Computed values

RPBE predicts that O diffusion along the (10-11)[1-210] symmetric tilt grain boundary in hcp Ru (remark: the same calculation in r2SCAN missed its lab check) has a segregation energy relative to the most stable site in bulk Ru (negative = favourable) of -0.77 eV.